Sn2MnMg3Br18 [P-1, triclinic] by DFT-r2SCAN → density ρ 4.459 g cm⁻³, average nearest-neighbor distance 2.593 angstrom, unit-cell edge length a 7.067 angstrom, length of lattice vector b 9.668 angstrom, c lattice constant 11.40 angstrom, mean interatomic distance between tin and its 6 nearest neighbouring atoms 2.636 angstrom
rock-salt YN, Y-site Pb (Pb_Y), 1 in 16 by DFT-r2SCAN (remark: doubtful) → total magnetization of the cell 0.926 Bohr magnetons, largest atomic spin magnetic moment 0.171 Bohr magnetons
V2TiBaO8 [P-3m1, trigonal] by DFT-PBEsol → average volume per atom 15.3 Å^3/atom
AgKFr2F6 [Fm-3m, cubic], neutral O interstitial (O_i), 30-atom cell by DFT-HSE06 (remark: doubtful: the average over energy may be far from the value at the Fermi level itself, and can even change the other way) → DOS near E_F (about ±0.4 eV) 0.003 states/eV per atom
HfIn2SiO7(010) surface [Cm, monoclinic], 8.8 Å film by DFT-r2SCAN → surface formation energy 1.14 J/m²
ordered Sr0.25Ca0.75Zn2 [P3m1, trigonal], neutral missing Zn atom (V_Zn) (site 1 of 4), 36-atom cell, from the pure elements by PET-OMAD-S (machine-learned potential) → ΔE_f 1.43 eV
FePt2Ni [P4/mmm], In substituting for Fe, 1 in 8 by DFT-r2SCAN → unit-cell edge length a 3.873 angstrom, c lattice constant 3.664 angstrom, average distance from the dopant site to its 12 nearest neighbors 2.760 angstrom, change in cell volume per atom 1.496 %
Sn2AgTeSe3 [R-3m, rhombohedral], neutral missing Ag atom (V_Ag), 28-atom cell by HSE12s → DOS near E_F (about ±0.4 eV) 0.319 states/eV per atom